Computed values

Task: estimate the r2SCAN+rVV10 result for the reaction Se-Se + H2O → Se-OH + H-Se of one molecule with one Se-Se bond in amorphous-phase As₂Se₃ (at one 2.36 Å bond picked for a low product, with the attacked Se bonded to 1 Se and 1 As, and the leaving Se to 1 Se and 1 As at an angle of 108° to the bond) (remark: this method missed its lab check on reaction energies; a learned potential made the glass).
Answer: reaction free energy (25 °C, 1 bar of each gas) 1.28 eV, reaction free energy (400 °C, 1 bar of each gas) 1.81 eV and reaction free energy (900 °C, 1 bar of each gas) 2.46 eV

Q: What does LAK on r2SCAN geometries give for a Zn atom (bonded to 4 O and 1 H; to 4 O without the defect; 1.87 Å from the defect) at interstitial H (charge -1; as H on metal; nearest metals In at 1.8 Å, Zn at 1.9 Å, Zn at 2.1 Å, In at 2.9 Å and In at 2.9 Å) in amorphous InZnO_x (In/Zn = 1/2) (remark: such values missed their lab check; a learned potential made the glass; usually not the lowest form at this charge)?
A: The C_Q (e²qQ/h) of ⁶⁷Zn is 26.1 MHz.

Q: What does LAK on r2SCAN geometries give for an O atom (bonded to 4 In; 2.46 Å from the defect) at interstitial H (charge -1; as H on metal; nearest metals In at 1.9 Å, In at 2.0 Å, In at 2.9 Å, In at 3.3 Å and In at 3.4 Å) in amorphous In2O3 (remark: such values missed their lab check; a learned potential made the glass; the structure isn't a minimum in HSE06; usually not the lowest form at this charge)?
A: The ¹⁷O C_Q is 1.77 MHz.

Q: What does DD-PBE0 on HSE06 geometries give for technetium on the tin site in rutile SnO₂ (P4₂/mnm) (charge 0, spin 3/2, about D2h symmetry, nucleus: O with 1 Tc at 2.02 Å and 2 Sn at 2.07 Å, 2.02 Å from the atom with the most spin, mean of 4 alike)?
A: The isotropic part of the ¹⁷O hyperfine tensor is 0.16 MHz, the anisotropic part b of the ¹⁷O hyperfine interaction (A∥ = a_iso + 2b) is -2.91 MHz, the electric quadrupole interaction constant eQV_zz/h of O-17 is 6.18 MHz and the Voronoi spin population of the atom is 0.078 electrons.